Computed values

At the r2SCAN+rVV10 level, the reaction Ga(hfac)3* → Ga vacancy + Ga(hfac)3(g) at a top Ga atom (originally bonded to 5 F) on GaF3(01-12) at its fivefold site (2.01 nm² cell) (remark: not checked against measurements; a state may be metastable; crowded by its periodic images) shows a desorption energy of the etch product of 2.90 eV.
At the r2SCAN+rVV10 level, the etch step *AlBr + *Br → AlBr2(g) (the Al is an adatom, and takes Br from the terrace) on Al(111) with 3.6×10¹⁴ Br/cm² on its terrace (periodic surface cell, 1.10 nm² in area) (remark: not checked against measurements; the open-shell product is less sure) shows a desorption energy of the gaseous product of 2.32 eV.
According to PBE0-D3(BJ)//ωB97X-D3(BJ), the dissociative attachment process e + SnF₂(OH) → F + SnF(OH)⁻ in the gas phase (remark: not checked against measurements) has a thermochemical threshold energy at 0 K of 1.87 eV.
At the PBE0-D3(BJ) level, the gas-phase reaction NbO(OH)3 → NbO(OH)2 + OH shows a Nb-O distance to the leaving ligand in the reactant of 1.903 Å, a total Wiberg-Mayer bond order to the leaving ligand of 0.92, a relaxed force constant of the bond that breaks of 373 N/m, a Bader charge on the leaving ligand in the reactant of -0.60 e and an electronic dissociation energy to unrelaxed fragments of 514 kJ/mol.
According to transition-state theory on rev-vdW-DF2//r2SCAN+rVV10, the reaction O-H* + O-Hf(OMe)3* → (O)2Hf(OMe)2* + MeOH (later ligand exchange; following O-H* + Hf(OMe)4 → O-Hf(OMe)3* + MeOH; the grafted Hf is bonded to two O of the surface) on hydroxylated monoclinic HfO₂(1̄11) surface with terminal and bridging OH densities of 2.3 and 2.3 nm⁻², respectively (slab model with a 1.31 nm² lateral cell) (remark: r2SCAN+rVV10 missed its lab check on barriers; the products lie above the transition state) has a log10 of the rate constant of crossing the barrier in s⁻¹ (100 °C) of -10.7, a log10 of the rate constant of crossing the barrier in s⁻¹ (200 °C) of -5.9, a log10 of the rate constant of crossing the barrier in s⁻¹ (300 °C) of -2.8 and a log10 of the rate constant of crossing the barrier in s⁻¹ (400 °C) of -0.6.
At the PBEsol level, carbon interstitial solute in the (103)[010] symmetric tilt grain boundary of WSi₂ with the C11b structure (area per solute atom of 1.00 nm²) (remark: not checked against measurements) shows a Rice-Wang change in the work of separation per solute atom (negative if embrittling) (solute at its most stable site on either fracture surface) of -1.97 eV.
According to LDA on r2SCAN+rVV10 geometries, a shorted capacitor of tetragonal (P4mm) PbTiO3 (001) between SrO-ended SrRuO3(001) electrodes (17 cation planes thick, ending in TiO2, cubic perovskite SrRuO3 strained to fit the film, abrupt single-domain model, with Zr in place of all the outermost cations at its top interface, at the bottom electrode) (remark: the same calculation in r2SCAN+rVV10 missed its lab check; sensitive to spin; a band edge is near the Fermi level in r2SCAN+rVV10, so carriers may spill into the film; carriers spilled into the film in r2SCAN+rVV10, so barriers and fields reflect a pinned band edge, not the interface; includes any change in the interface's bonding) has a change in the electron barrier on polarization switching (pointing away from the electrode minus toward it) of 1.66 eV.
According to PBEsol ΔSCF on HSE06 geometries, an O atom (bonded to 2 Si at 1.63 to 1.64 Å with an angle of 125°; 2.8 Å from the defect's centre; 0.6 Å into the amorphous SiO2 from the interface) at a C dangling bond (backed by three Si) with added F (charge 0; 0.2 Å into the 4H-SiC from the interface) in a stack of SiO₂ film on (112̄0)-oriented 4H-SiC (remark: atoms' shifts narrowly missed their lab check; one small model of the interface) has a core-level O 1s binding-energy shift (relative to the same atom without the defect) of -0.18 eV, an initial-state part of the O 1s shift (relative to the same atom without the defect) of -0.22 eV and a final-state (screening) part of the O 1s shift (relative to the same atom without the defect) of 0.04 eV.